Simulation summary

Compound, Space group, System, Functional, Remark, Result
ordered Ga0.875Al0.125As, "F-43m, no. 216", "K_Al, an ordered alloy", hybrid DFT (HSE06), not converged with the cell's size; a charge may not be stable, no-phonon line energy for electron trapping by the defect in charge state 0 0.77 eV; Franck-Condon shift dFC for capture of an electron by a center of charge 0 0.10 eV; average phonon energy for electron capture in charge state 0 22 meV; classical barrier for nonradiative electron capture in the 0 charge state 1.07 eV; emission peak energy for radiative electron capture in charge state 0 0.67 eV; full width at half maximum of the emission band at room temperature for electron capture at charge 0 0.18 eV
zinc-blende GaAs, F-43m, "Ta on Ga's site, charge +1, spin 1/2, about D2d symmetry, nucleus: As with 4 Ga at 2.44 to 2.46 Å, 6.2 Å from the atom with the most spin, mean of 8 alike", r²SCAN on HSE06 geometries, -, ⁷⁵As nuclear quadrupole coupling constant 8.42 MHz; local spin population from Voronoi analysis 0.003 electrons
P at the coincidence-site interface joining W(001) to TiN(001), -, "substituting on the most compressed W site, one solute atom per 0.80 nm², matched at 8:9 surface cells, rotated by 45°, TiN strained by -0.2% and -0.2%", DFT (r2SCAN), "not checked against measurements; an idealized interface, with no sites tried inside the TiN", E_seg relative to a substitutional site in bulk W (negative if bound) -2.92 eV
a-InGaZnO (In:Ga:Zn = 1:1:2), -, "O atom (bonded to 1 In, 1 Ga and 1 Zn; 3.91 Å from the defect) at an O vacancy with one H 4.8 Å away (charge -1; as H on metal; the missing O was bonded to 1 In and 2 Zn; the metals nearest to the vacant site are In at 1.4 Å, Zn at 2.0 Å, Zn at 2.5 Å, Zn at 3.1 Å and Zn at 3.3 Å)", HSE06 on r²SCAN geometries, "such values missed their lab check; a learned potential made the glass; metals trap two of the electrons, and in HSE06 such forms are almost never as stable as charge +1", nuclear quadrupole coupling constant C_Q of ¹⁷O 5.55 MHz
"V_O filled by two H in amorphous Ga-Zn-O, Ga:Zn = 1:1", -, -, hybrid DFT (HSE06), a learned potential made the glass; not checked against measurements, "RMS deviation from the site average of the lowest one-jump barrier in charge state 0, from two M–H to one M–H and one OH (M = metal) 0.10 eV"
reaction Ir(CH2CHCHCH2)(Cp)* → Ir(Cp)* + CH2CHCHCH2* on Ir(111) precovered with 1.9 (Cp) per nm², -, 1.61 nm² cell, r²SCAN+rVV10//rev-vdW-DF2, the same calculation in rev-vdW-DF2 missed its lab check on clean surfaces' barriers; the layer has a lower arrangement that the search missed; DFT didn't follow the whole path, "forward barrier Ea,fwd, referenced to the adsorbed reactant 1.40 eV; saddle-point energy with respect to the gaseous reactant 0.29 eV"
t-phase ZrO2 (space group P42/nmc) with 6.25 cation% Ge and 6.25 cation% Sn, -, "stress-free, one quasi-random Zr28Ge2Sn2O64 cell", DFT (r2SCAN), not checked against measurements, theoretical band gap (counting any defect levels) 4.13 eV
aqueous cleavage of the Si-O bond of Si(OH)3-OPO(OH)2 (a cluster model of phosphosilicate glass) by F⁻ with NH4⁺, -, "3 further explicit waters, etchant at 1 mol/L, its parts already together, associative path", r²SCAN-D4/SMD//B3LYP-D4, this method missed its lab check, "overall free-energy barrier ΔG‡ (25 °C, largest climb from the reactants or any earlier minimum) 34.0 kJ/mol; log10 k (Eyring, per bond, k in s⁻¹, 25 °C, 1 M preassociated etchant) 6.8"
one adsorbed P atom on an W(100) substrate, -, -, transition-state theory on r²SCAN+rVV10, this method missed its lab check on barriers; the slab's magnetism may be an artefact, k_hop per path along the easiest direction (T = 25 °C) 4.7e-20 s⁻¹; k_hop per path along the easiest direction (T = 100 °C) 1.4e-13 s⁻¹; k_hop per path along the easiest direction (T = 250 °C) 3.6e-06 s⁻¹; k_hop per path along the easiest direction (T = 400 °C) 0.045 s⁻¹
β-ZrF4(100) bearing one additional ZrF4 unit, -, "ligand transfer F* + AlCl(CH3)2 → CH3* + AlFCl(CH3), which hands CH3 to the added Zr atom (originally bonded to 6 F), 1.54 nm² cell", ωB97M-V//r²SCAN+rVV10, not checked against measurements; a surface atom is also pulled from its site; the product has a lower form, "overall reaction energy, separated reactants to separated products 1.46 eV; energy to desorb the gaseous product 2.86 eV"
alpha-quartz SiO2, P3221, "Ga on Si's site next to interstitial Li, charge -1, spin 1/2, about C1 symmetry, nucleus: Ga with 4 O at 1.85 to 2.11 Å, part of the defect and with the most spin", DD-PBE0 on HSE06 geometries, this charge is never the stable one; the isotropic part lacks core polarization, isotropic hyperfine parameter a(⁶⁹Ga) 4282 MHz; ⁶⁹Ga anisotropic hyperfine parameter b (A∥ = a + 2b) 63.3 MHz
amorphous In-Zn mixed oxide with a molar In-to-Zn ratio of 1:1, -, "Zn atom (bonded to 4 O; 3.99 Å from the defect) at an O vacancy with one H 3.4 Å away (charge -1; as H on metal; the missing O was bonded to 3 In and 1 Zn; the metals nearest to the vacant site are Zn at 1.6 Å, In at 1.9 Å, In at 1.9 Å, In at 2.8 Å and In at 3.4 Å)", DFT (r2SCAN), "such values missed their lab check; a learned potential made the glass; it may ionize in a larger cell; metals trap two of the electrons, and in HSE06 such forms are almost never as stable as charge +1; the sign means little, as η is near 1", ⁶⁷Zn quadrupolar coupling constant C_Q 15.9 MHz; EFG asymmetry parameter η 0.91
ScI3 on the Al/Sc-terminated Al3Sc(111) surface at an initial Sc adatom coverage of 10.3 nm⁻², -, 1.16 nm² cell, rev-vdW-DF2, an adsorbed state may be short-lived; it may split as it lands, "shortest bond between an Sc atom of the adsorbate and an Sc atom of the surface 2.89 Å; shortest interfacial I–Sc bond, adsorbate I to surface Sc 2.85 Å; d(Sc–I) in the adsorbate 2.87 Å"
amorphous In-Ga oxide (In:Ga = 1:1), -, "H atom (neighbours Ga at 1.61 Å (which has 3 O), In at 2.26 Å (5 O); nearest O at 2.65 and 2.67 Å) at an O vacancy holding one H (charge +1; as H on metal; the missing O was bonded to 3 In and 1 Ga; nearest metals Ga at 1.9 Å, In at 2.3 Å, In at 2.6 Å, In at 2.7 Å and Ga at 3.6 Å)", LAK on r²SCAN geometries, "such values missed their lab check, which had only other elements; a learned potential made the glass", electric quadrupole coupling constant C_Q of the ²H nucleus 0.070 MHz; EFG asymmetry parameter η 0.16
ZnTe (F-43m) with Al on 1.56% of the Zn sites (2.8×10²⁰ cm⁻³), -, "periodic array of neutral dopants, at the undoped r2SCAN+rVV10 lattice, no spin-orbit coupling", DFT (r2SCAN), not checked against measurements, "scattering potential of the dopant for conduction electrons (product of cell volume and r.m.s. matrix element, wave vector change 0.90 Å⁻¹, 0.42 eV from the band edge) 130 eV Å³"
monoclinic hafnia, "P21/c, no. 14", "Mg_Hf-Si_Hf complex, charge -1, spin 1/2, about C1 symmetry, nucleus: Si with 5 O at 1.67 to 1.84 Å, part of the defect, 1.72 Å from the atom with the most spin", PBEsol on HSE06 geometries, this charge is never the stable one; the isotropic part lacks core polarization, isotropic hyperfine constant a(²⁹Si) 18.7 MHz; anisotropic part b of the silicon-29 hyperfine interaction (where A∥ = a + 2b) -0.53 MHz
gaseous TaF4(NCO), -, name: tetrafluoro(isocyanato)tantalum, binary-encounter-Bethe (BEB) theory on G0W0 levels//ωB97X-D3(BJ), not checked against measurements, total electron-impact ionization cross section at 15 eV 0.273 Å²; total electron-impact ionization cross section at 20 eV 2.09 Å²; total electron-impact ionization cross section at 30 eV 6.00 Å²; total electron-impact ionization cross section at 50 eV 10.1 Å²; total electron-impact ionization cross section at 70 eV 11.9 Å²; total electron-impact ionization cross section at 100 eV 12.6 Å²
layered hexagonal (held flat) Al0.75Sc0.25N with As on 4.17% of the anion sites, -, "stress-free, one quasi-random Al36Sc12N46As2 cell", DFT (r2SCAN), not checked against measurements, lattice parameter a 3.426 Å; lattice parameter c 4.366 Å
anatase TiO2(101) without adsorbates, -, "ligand transfer O* + CCl4 → O-CCl3* + Cl*, which hands Cl to a top Ti atom (originally bonded to 5 O), 1.55 nm² cell", r²SCAN+rVV10, -, ZPE correction to the adsorption energy before reaction 0.02 eV; ZPE correction to the reaction energy (separated reactants → product) 0.03 eV
"InGaZnO4 (amorphous, 6.9 surface OH per nm²)", -, "C atom (bonded to 3 H and N; C-N 1.48 Å; one of 2 alike) of intact adsorbed Hf(NEtMe)4, coverage 0.43 per nm²", r²SCAN+rVV10, "one small patch, and a learned potential made the glass; the surface is metastable, as it has a lower form; at best metastable, as a reacted form is lower", "shortest C-H bond distance 1.09 Å; maximum C–H bond length 1.10 Å; height along the surface normal, measured from the adsorbate-free slab's topmost heavy atom 1.5 Å"
Ge vacancy near the GeO2/Ge(001) interface, -, "8.4 Å into the Ge from interface 2, at a site bonded to 4 Ge", hybrid DFT (HSE06), one site in one model, net spin magnetic moment in charge state -4 0.00 Bohr magnetons; smallest Ge-Ge interatomic distance across the vacant site (charge state -4) 2.96 Å
polar orthorhombic (Pca21) Hf0.75Zr0.25O2 with Gd on 12.5% of the cation sites and compensating vacancies on 3.12% of the O sites, -, "stress-free, one quasi-random Hf21Zr7Gd4O62 cell, lowest unconstrained path found for polarization reversal in 32 formula units", DFT (r2SCAN), not checked against measurements; its saddle is one of uniform reversal, ferroelectric switching energy barrier 37.6 meV per formula unit
monoclinic ZrO2, P21/c, "La on Zr's site next to a vacancy of O, charge +2, spin 1/2, on the O site with 3 Zr at a mean 2.09 Å, about C1 symmetry", hybrid DFT (HSE06), -, spin population summed over all La atoms 0.00 electrons; spin population summed over all O atoms 1.04 electrons; spin population summed over all Zr atoms -0.04 electrons
amorphous Ga-Zn mixed oxide with a molar Ga-to-Zn ratio of 5:1, -, "H atom (of a hydroxyl; nearest O at 0.973 and 2.28 Å; its O has Ga at 1.89 Å (which has 4 O), Ga at 1.89 Å (4 O)) at interstitial H (charge +1; as a hydroxyl; nearest metals Ga at 2.4 Å, Ga at 2.4 Å, Ga at 2.8 Å, Ga at 3.0 Å and Ga at 3.1 Å)", DFT (r2SCAN), "such values missed their lab check, which had only other elements; a learned potential made the glass", electric quadrupole coupling constant C_Q of the ²H nucleus 0.275 MHz; EFG asymmetry parameter η 0.09